Calculated properties

Task: estimate the HSE06 result for NbRhPt3 [Cmcm].
Answer: electronic DOS in a window of about ±0.2 eV centered on the Fermi energy 0.606 states/eV per atom

Task: estimate the r2SCAN result for the (10-10) face of Sc2BiSe [R-3m] (6.9-Å-thick slab).
Answer: calculated band-gap energy 0.0 eV

Task: estimate the EAM (force field) result for Ni3Cu7 [C2/m].
Answer: lowest zone-center optical phonon frequency (negative if imaginary) 95.65 cm^-1

Task: estimate the LDA result for a neutral As vacancy in Ba2MnZn2As2O2 [I4/mmm] (36-atom cell, from the pure elements) (remark: doubtful: it includes the strain energy of another functional's geometry).
Answer: energy of formation 2.7 eV

Q: What does PBEsol+U give for Ba2CuGe2O7 [P-421m]?
A: The maximum atom-resolved spin moment is 0.691 μB.

Q: What does r2SCAN give for a neutral vacant O site (VO) (next to 2 Mo and 1 Nb) in NbMoO4 [I-4m2] (supercell size: 30 atoms, reference: pure elements)?
A: The energy of formation is 5.3 eV.

Task: estimate the HSEsol result for the (001) face of CoPSe [P213] (8.3-Å-thick slab).
Answer: calculated band-gap energy 0.9 eV

Q: What does r2SCAN give for a neutral Cl-on-Te antisite in a sheet of RhTeCl (36-atom cell)?
A: The total spin moment ms of the cell is 1 μB and the maximum atom-resolved spin moment is 0.398 μB.

Task: estimate the r2SCAN result for Co on the Si site (CoSi) (site 4 of 7) in ordered Sn0.1Ge0.2Si0.7 [Imm2] (on 1 of 35 sublattice sites).
Answer: a-axis lattice constant 3.960 angstrom, b-axis lattice constant 3.911 angstrom, unit cell dimension c 27.98 angstrom, average bond length at the dopant site (4 nearest neighbors) 2.206 angstrom and change in average atomic volume -1.053 %

Q: What does LDA give for the (100) face of HgSe [Pmmn] (8.7-Å-thick slab) (remark: doubtful: it includes the strain energy of another functional's geometry)?
A: The surface formation energy is 0.3 J/m^2.

Q: What does rev-vdW-DF2 give for the (10-11) face of Ge5Si [P-62m] (8.8 Å slab, dangling bonds saturated with H)?
A: The EA is 3.4 eV.

Task: estimate the PBEsol result for Sn on the Sb site (SnSb) (next to 3 K and 8 Rb) in Rb4KNaSb2 [P-6m2] (on 1 of 8 sublattice sites) (remark: doubtful: the moment doesn't fit the electron count, so bands are partly filled on this k-mesh).
Answer: calculated highest occupied to lowest unoccupied eigenvalue gap 0.000 eV